First-principles data

1. Pt4Cu (I4/m, no. 87), (100) surface, sites: 1: RPA, on RPBE's structures RPA adsorption energy of S -2.23 eV